Computed values

Compound  Symmetry  Case  Theory  Result
Sc8Pt4Cu2ZnCd  P2/m  -2.4% biaxial strain in the (001) plane  r²SCAN  distance from platinum to the furthest atom in its first coordination sphere 3.353 Å; ε_⊥ (normal to the (001) plane) 2.558 %
AuCd-type MoPt  -  +1.5% biaxial strain in the (001) plane  r²SCAN  distance from platinum to the furthest atom in its first coordination sphere 2.819 Å; ε_⊥ (normal to the (001) plane) -1.021 %
CrPt  Pmma  -  r²SCAN  distance from platinum to the furthest atom in its first coordination sphere 2.797 Å
ZrSnPtSe3Te3  Cm  +2.4% biaxial strain in the (100) plane  r2SCAN+D3(BJ)  distance from platinum to the furthest atom in its first coordination sphere 2.685 Å; ε_⊥ (normal to the (100) plane) -3.062 %
Ti3Co3NiPtAl2  Cm  -2.4% uniaxial strain along [010]  r²SCAN  distance from platinum to the furthest atom in its first coordination sphere 3.214 Å; mean strain normal to the load axis 0.797 %
Te2PtS6  C2/m  -0.75% uniaxial strain along [010]  HSE06+D3  distance from platinum to the furthest atom in its first coordination sphere 2.367 Å; mean strain normal to the load axis 0.227 %
La2Pd3PtAgGa3  Cm  -3% biaxial strain in the (001) plane  GGA-PBEsol  distance from platinum to the furthest atom in its first coordination sphere 2.995 Å; ε_⊥ (normal to the (001) plane) 3.976 %
ordered PtSi0.25Ge0.75  Pm  +2% biaxial strain in the (100) plane  r²SCAN  distance from platinum to the furthest atom in its first coordination sphere 3.144 Å; ε_⊥ (normal to the (100) plane) -2.076 %
FePt3Ni8  P2/m  +3% biaxial strain in the (100) plane  GGA-PBEsol  distance from platinum to the furthest atom in its first coordination sphere 2.631 Å; ε_⊥ (normal to the (100) plane) -2.864 %
C4H16Cl6N2Pt  Immm  -  r2SCAN+D3(BJ)  distance from platinum to the furthest atom in its first coordination sphere 2.341 Å
ZrPtSi  Pnma  +1% uniaxial strain along [001]  r²SCAN  distance from platinum to the furthest atom in its first coordination sphere 2.555 Å; mean strain normal to the load axis -0.280 %
Y4PtGa3  Imm2  at 0.5 GPa  r²SCAN  distance from platinum to the furthest atom in its first coordination sphere 3.034 Å; dilatation ΔV/V -0.631 %